formula & symmetry & system & method & remark & result \\
\hline
RhSi & Pnma & cadmium-for-rhodium substitution (CdRh) & RPBE on r²SCAN geometries & not checked against measurements & solution energy of Cd relative to bulk Cd and bulk Rh 2.80 eV \\
TiSi$_2$ & Fddd & antimony-for-titanium substitution (SbTi) & PBEsol on r²SCAN geometries & not checked against measurements & solution energy of Sb relative to bulk Sb and bulk Ti 5.22 eV \\
an extra Ge atom in amorphous ZrO2 & - & charge +3, Fermi level at mid-gap, mean over cells' lowest sites & r²SCAN & not checked against measurements; a learned potential made the glass; charge or spin leaves the guest in some cells & incorporation energy with respect to bulk Ge 0.76 eV; solution energy relative to a free Ge atom -3.12 eV \\
Ni_i in amorphous GeSe & - & q = +1, midgap Fermi level, mean over the most stable site in each supercell & r²SCAN & not checked against measurements; a learned potential made the glass; charge or spin leaves the guest in some cells & incorporation energy with respect to bulk Ni -0.21 eV; solution energy relative to a free Ni atom -4.80 eV \\
extra Be atom in organosilicate glass (SiCOH) whose bridges are one-quarter CH$_2$ & - & charge state q = 0, lowest-energy site per supercell, averaged over supercells & r²SCAN & not checked against measurements; the glass is a bond-switching model & incorporation energy with respect to bulk Be 0.79 eV; solution energy relative to a free Be atom -3.00 eV \\
HfN & Fm-3m & Be on N's site, rich limits set by the pure elements or spontaneous vacancies, ignoring other compounds & optB86b-vdW on r²SCAN geometries & not checked against measurements & Be impurity formation energy in the Hf-rich limit, referenced to bulk Be 1.17 eV; Be impurity formation energy in the N-rich limit, referenced to bulk Be 2.83 eV \\
Co_i in amorphous Na$_2$Si$_2$O$_5$ & - & q = -1, midgap Fermi level, mean over the most stable site in each supercell & r²SCAN & not checked against measurements; a learned potential made the glass & incorporation energy with respect to bulk Co 4.17 eV; solution energy relative to a free Co atom -0.45 eV \\
Rh_i in amorphous GeO$_2$ & - & q = +2, midgap Fermi level, mean over the most stable site in each supercell & DD-PBE0 on r²SCAN geometries & not checked against measurements; a learned potential made the glass & solution energy relative to a free Rh atom -3.30 eV \\
NiSi & Pnma & hafnium-for-silicon substitution (HfSi), chemical potentials bounded by the elemental phases or spontaneous vacancy formation, competing compounds not considered & optB86b-vdW on r²SCAN geometries & not checked against measurements & Hf impurity formation energy in the Ni-rich limit, referenced to bulk Hf -0.27 eV; Hf impurity formation energy in the Si-rich limit, referenced to bulk Hf 0.71 eV \\
Ti3SiC2 & P63/mmc & Mg on Si's site & r²SCAN & not checked against measurements & solution energy of Mg relative to bulk Mg and bulk Si 1.37 eV \\
Ni$_3$Si & Pm$\bar{3}$m & niobium-for-nickel substitution (NbNi) & PBEsol on r²SCAN geometries & not checked against measurements & solution energy of Nb relative to bulk Nb and bulk Ni 1.28 eV \\
RuSi & Pm-3m & Sc on Ru's site & optB86b-vdW on r²SCAN geometries & not checked against measurements; may not be converged with the cell's size & solution energy of Sc relative to bulk Sc and bulk Ru 1.64 eV \\
Mo$_3$Si & Pm$\bar{3}$n & copper-for-silicon substitution (CuSi) & r²SCAN & not checked against measurements & solution energy of Cu relative to bulk Cu and bulk Si 1.50 eV \\
Bi_i in amorphous WSi$_2$ & - & initially placed in the largest voids and relaxed, averaged over sites & r²SCAN & not checked against measurements; a learned potential made the glass & incorporation energy with respect to bulk Bi 2.61 eV \\
Nb4N3 & I4/mmm & interstitial Ni & PBEsol on r²SCAN geometries & not checked against measurements & heat of solution of Ni from bulk nickel 1.90 eV \\
ZrB2 & P6/mmm & Cl trapped at a vacancy of B, Cl next to 3 B and 6 Zr, including the vacancy's formation, Cl taken from HCl with release of H2, removed B referred to the pure element & r²SCAN+rVV10 on rescaled r²SCAN geometries & not checked against measurements & heat of solution without zero-point correction 8.65 eV; heat of solution with the ZPE correction calculated in r2SCAN 8.65 eV \\
Ge_i in amorphous Si$_2$N$_2$O & - & q = +2, midgap Fermi level, mean over the most stable site in each supercell & PBEsol on r²SCAN geometries & not checked against measurements; a learned potential made the glass; the guest binds to a flaw of the glass in some cells & incorporation energy with respect to bulk Ge 2.77 eV; solution energy relative to a free Ge atom -1.38 eV \\
HfB$_2$ & P6/mmm & lithium-for-hafnium substitution (LiHf), chemical potentials bounded by the elemental phases or spontaneous vacancy formation, competing compounds not considered & optB86b-vdW on r²SCAN geometries & not checked against measurements; may not be converged with the cell's size & Li impurity formation energy in the Hf-rich limit, referenced to bulk Li 2.64 eV; Li impurity formation energy in the B-rich limit, referenced to bulk Li -0.48 eV \\
Ti2AlN & P63/mmc & Sc on Ti's site & r²SCAN & not checked against measurements & solution energy of Sc relative to bulk Sc and bulk Ti 0.30 eV \\
Ni2Al3 & P-3m1 & Cd on Ni's site & r²SCAN & not checked against measurements & solution energy of Cd relative to bulk Cd and bulk Ni 2.62 eV \\
Re & P6$_3$/mmc & N–vacancy complex, N coordination: 5 Re, incl. E$_f$(vacancy), N source: N$_2$ gas & r²SCAN+rVV10 on rescaled r²SCAN geometries & not checked against measurements & heat of solution without zero-point correction 2.45 eV; heat of solution with the ZPE correction calculated in r2SCAN 2.48 eV \\
Ga_i in amorphous Ta$_3$N$_5$ & - & q = +3, midgap Fermi level, mean over the most stable site in each supercell & r²SCAN+rVV10 on r²SCAN geometries & not checked against measurements; a learned potential made the glass & incorporation energy with respect to bulk Ga -2.09 eV; solution energy relative to a free Ga atom -5.12 eV \\
AlTa$_2$C & P6$_3$/mmc & gold-for-tantalum substitution (AuTa) & RPBE on r²SCAN geometries & not checked against measurements & solution energy of Au relative to bulk Au and bulk Ta 2.65 eV \\
TaSi$_2$ & P6$_2$22 & rhenium-for-silicon substitution (ReSi) & PBEsol on r²SCAN geometries & not checked against measurements & solution energy of Re relative to bulk Re and bulk Si 2.46 eV \\
TaC & Fm$\bar{3}$m & osmium-for-carbon substitution (OsC), chemical potentials bounded by the elemental phases or spontaneous vacancy formation, competing compounds not considered & RPBE on r²SCAN geometries & not checked against measurements & Os impurity formation energy in the Ta-rich limit, referenced to bulk Os 6.21 eV; Os impurity formation energy in the C-rich limit, referenced to bulk Os 6.62 eV \\
extra Fe atom in organosilicate glass (SiCOH) whose bridges are one-quarter CH$_2$ & - & q = -1, midgap Fermi level, mean over the most stable site in each supercell & r²SCAN+rVV10 on r²SCAN geometries & not checked against measurements; the glass is a bond-switching model & incorporation energy with respect to bulk Fe 4.56 eV; solution energy relative to a free Fe atom -0.32 eV \\
Ta & Im$\bar{3}$m & beryllium interstitial (Be$_{i}$) & r²SCAN & not checked against measurements & heat of solution of Be from bulk beryllium 2.47 eV \\
HfC & Fm$\bar{3}$m & iridium-for-hafnium substitution (IrHf) & PBEsol on r²SCAN geometries & not checked against measurements & solution energy of Ir relative to bulk Ir and bulk Hf 4.52 eV \\
TaN & P-6m2 & Cr on Ta's site, rich limits set by the pure elements or spontaneous vacancies, ignoring other compounds & optB86b-vdW on r²SCAN geometries & not checked against measurements & Cr impurity formation energy in the Ta-rich limit, referenced to bulk Cr 2.02 eV; Cr impurity formation energy in the N-rich limit, referenced to bulk Cr -0.65 eV \\
K_i in amorphous Ni$_{55}$W$_{45}$ & - & initially placed in the largest voids and relaxed, averaged over sites & RPBE on r²SCAN geometries & not checked against measurements; a learned potential made the glass & incorporation energy with respect to bulk K 5.53 eV \\
amorphous MgAl2O4 & - & one N2 molecule, at one cell's lowest site, centred 1.59 Å from the nearest atom of the undisturbed glass, closest contact N to Mg 2.27 Å & PBE0-D3(BJ) on r²SCAN+rVV10 geometries & not checked against measurements; a learned potential made the glass; bonds of the glass change & gas insertion energy E$_{ins}$ (w.r.t. the free gas, negative for binding) 1.02 eV \\
one extra Bi atom in porous carbon-doped silicon oxide (SiCOH) with two methyl groups for each three Si & - & q = -1, midgap Fermi level, mean over the most stable site in each supercell & HSE06 on r²SCAN geometries & not checked against measurements; the glass is a bond-switching model & solution energy relative to a free Bi atom 2.18 eV \\